r2SCAN+rVV10 run on H/ML-MoS2 at 1.4 H per nm², removal of one surface atom as SH(g), 1.40 nm² cell (remark: not checked against measurements; an upper bound) finished: removal energy (at the easiest site found, with any ligands taken from the surface) = 2.78 eV
rev-vdW-DF2//r2SCAN+rVV10 run on monolayer H-terminated Si(110) (one H per top Si atom) after adsorbing 3.2 HF molecules per nm², removal of one surface atom as SiF2(g), 1.25 nm² cell (remark: not checked against measurements; a rebuilt layer, which a real surface needn't reach; an upper bound) finished: removal energy (at the easiest site found, with any ligands taken from the surface) = 1.81 eV
r2SCAN+rVV10 run on pristine AlN(10-10) after adsorption of 3.2 HF/nm², removal of one surface atom as AlF3(g), 0.93 nm² cell (remark: not checked against measurements; an upper bound) finished: removal energy (at the easiest site found, with any ligands taken from the surface) = 7.60 eV
RPBE//r2SCAN+rVV10 run on HCl-covered rutile TiO2(110) (7.8 HCl/nm², initially bare), removal of one surface atom as H2O(g), 1.15 nm² cell (remark: not checked against measurements; a rebuilt layer, which a real surface needn't reach; an upper bound; sensitive to the slab's thickness) finished: removal energy (at the easiest site found, with any ligands taken from the surface) = 0.33 eV